First-principles data

| Crystal | Case | Functional | Remark | Result |
|---|---|---|---|---|
| a-GeSe | one H2O molecule, at the migration bottleneck of one glass model, centred 2.07 Å from the nearest atom before gas insertion, tightest contact 2.00 Å from guest H to host Se | rev-vdW-DF2 on r²SCAN+rVV10 geometries | not checked against measurements; a learned potential made the glass; bonds of the glass change; what the saddle joins is unconfirmed; the barrier is only a lower bound for its path; a lower path may be missing | bottleneck energy of the easiest permeation path through the glass, relative to the permeant in vacuum 0.87 eV; migration energy E$_m$ (deepest site to the peak of the lowest-barrier path across the glass) 1.13 eV |
| a-La$_2$Si$_2$O$_7$ | one He atom | r²SCAN+rVV10 | not checked against measurements; a learned potential made the glass | median activation energy of permeability for 5 model cells (peak of the lowest-barrier path across the glass, gas-phase reference) 0.91 eV; permeation barrier including zero-point energy, from the gas phase to the top of the easiest path through the glass (median over 5 cells) 0.97 eV; migration barrier from the lowest-energy site to the highest saddle point on the most favorable path through the glass, median across 5 simulation cells 0.92 eV; zero-point-corrected migration barrier (maximum along the most favorable pathway through the glass, referenced to the deepest site, median of 5 simulation cells) 0.95 eV |
| a-GeSe$_2$ | one He atom | r²SCAN+rVV10 | not checked against measurements; a learned potential made the glass | median activation energy of permeability for 5 model cells (peak of the lowest-barrier path across the glass, gas-phase reference) 0.28 eV; permeation barrier including zero-point energy, from the gas phase to the top of the easiest path through the glass (median over 5 cells) 0.32 eV; migration barrier from the lowest-energy site to the highest saddle point on the most favorable path through the glass, median across 5 simulation cells 0.31 eV; zero-point-corrected migration barrier (maximum along the most favorable pathway through the glass, referenced to the deepest site, median of 5 simulation cells) 0.33 eV |
| amorphous Nb2O5 | one N2 molecule, at one cell's bottleneck, in a ring of 7 Nb and 7 O atoms, centred 1.93 Å from the nearest atom of the undisturbed glass, closest contact N to O 2.31 Å | rev-vdW-DF2 on r²SCAN+rVV10 geometries | not checked against measurements; a learned potential made the glass; bonds of the glass change | bottleneck energy of the easiest permeation path through the glass, relative to the permeant in vacuum 2.03 eV; migration energy E$_m$ (deepest site to the peak of the lowest-barrier path across the glass) 2.18 eV |
| hydrogenated amorphous silicon, with 10% H (modelled as H12Si108) | one Kr atom, at one cell's bottleneck, in a ring of 16 Si atoms, centred 1.36 Å from the nearest atom of the undisturbed glass, closest contact Kr to H 2.31 Å | r²SCAN on r²SCAN+rVV10 geometries | not checked against measurements; a learned potential made the glass | bottleneck energy of the easiest permeation path through the glass, relative to the permeant in vacuum 2.76 eV; migration energy E$_m$ (deepest site to the peak of the lowest-barrier path across the glass) 2.17 eV |
| a-Y$_2$Si$_2$O$_7$ | one Kr atom | rev-vdW-DF2 on r²SCAN+rVV10 geometries | not checked against measurements; a learned potential made the glass; in some cells a lower path may be missing, or counted from a lower form of the glass | median activation energy of permeability for 5 model cells (peak of the lowest-barrier path across the glass, gas-phase reference) 4.52 eV; migration barrier from the lowest-energy site to the highest saddle point on the most favorable path through the glass, median across 5 simulation cells 3.51 eV |